Calculated properties

formula; case; theory; remark; thermodynamically stable charge state with E_F at the valence band maximum of amorphous ZrO2 [e]; stable charge state with the Fermi level at the conduction band minimum of a-ZrO2 [e]
oxygen vacancy (V_O) close to the interface between amorphous ZrO2 and amorphous Al2O3; 4.2 Å into the amorphous ZrO2 from interface 1, at a site bonded to 3 Zr; TASK; "one site in one model; shallow levels aren't counted; a nearby site is lower; a lower state of another sort isn't counted; a lower structure may be missing"; 2; -2